| compound | symmetry | method | result | expt. |
|---|---|---|---|---|
| ErFe6Sn6 | Cmcm, no. 63 | r²SCAN | mean Bader charge (Er) 1.45 e; mean Bader charge (Fe) 0.01 e; mean Bader charge (Sn) -0.25 e | - |
| SbAsO4 | P21/m | r2SCAN+rVV10 shifted to the HSE06 gap | onset of direct absorption at 1 per μm 4.91 eV; calculated onset above band gap 0.21 eV; onset of direct absorption at 10 per μm 5.00 eV; direct absorption at 589 nm 0.00 per μm; efficiency of an ideal solar cell 0.5 μm thick by direct absorption 0.0 % | - |
| HfSc2Te4 | C2/m, no. 12 | r2SCAN+rVV10 | formation energy -1.24 eV/atom | - |
| CuSb4Sc2 | P-4m2, no. 115 | r²SCAN | bulk modulus 76 GPa | - |
| FeRh2Pd | P4/mmm | r²SCAN | formation energy -0.05 eV/atom | - |
| SrMgAuGe2 | I-4m2 | r²SCAN | bulk modulus 66 GPa | - |
| CaSn5Cl12 | C2/m | r2SCAN+rVV10 | energy above hull 84 meV/atom; cohesive energy 3.36 eV/atom; density 3.37 g/cm³; formation energy with spin-orbit coupling -1.390 eV/atom | - |
| Sr2Nb2O7 | Cmc21 | r²SCAN | shear modulus 61.5 GPa; Young's modulus 156 GPa; Poisson ratio 0.26; density 5.14 g/cm³; hydrostatic bulk modulus 99.0 GPa; universal anisotropy index 1.0 | density 5.206 g/cm³ (from XRD lattice parameters) |
| Br6Cs2NaTl | Fm-3m, no. 225 | r2SCAN+rVV10 shifted to the HSE06 gap | refractive index at long wavelengths 1.90; electronic permittivity 3.62; refractive index at 589 nm 2.05; onset of direct absorption at 1 per μm 2.29 eV; calculated onset above band gap 0.35 eV; onset of direct absorption at 10 per μm 3.13 eV | - |
| Ba2SrWO6 | R-3 | r2SCAN shifted to the HSE06 gap | refractive index at 589 nm (across c) 2.08; refractive index at 589 nm (along c) 2.07 | - |
| LiSn3Cl7 | C2221 | r2SCAN+rVV10 | field gradient Vzz (Li) 0.027 ×10²¹ V/m²; field gradient's asymmetry (Li) 0.83; quadrupole coupling size (Li) 0.026 MHz; highest NQR line (Li) 0.014 MHz | - |
| Sc2MgSn3 | C2/c | r²SCAN | absorption of a small sphere in water (400 to 700 nm) 11 μm²/μm³; absorption of a small sphere in water (700 to 1350 nm) 3.9 μm²/μm³ | - |
| Li2Rh2S6U | C2/m, no. 12 | r²SCAN | volume 18.4 Å³/atom | - |
| Br8In2Pb3 | C2/m, no. 12 | r2SCAN with spin–orbit coupling | valence spin splitting 0.00 meV; valence spin splitting coefficient α 0.00 eV Å; conduction spin splitting 0.00 meV; conduction spin splitting coefficient α 0.00 eV Å | - |
| Cu5Mg8Y5 | Pmma, no. 51 | r²SCAN | elastic constant (C11) 83.6 GPa; elastic constant (C12) 51.8 GPa; elastic constant (C13) 36.9 GPa; elastic constant (C22) 73.8 GPa; elastic constant (C23) 50.2 GPa; elastic constant (C33) 85.5 GPa | - |
| CCsN5O2 | C2/c, no. 15 | r²SCAN | electron mass (at 8° from [101]) 25 m_e; electron mass (along b) 28 m_e | - |